A vanadium atom occupying a titanium lattice site (next to 4 Al and 8 Ti) in Ti5Zn2Al (I4/mmm) (on 1 of 20 sublattice sites) was studied in DFT-LDA, where its density of states within about 0.4 eV of the Fermi energy equals 1.045 states/eV per atom.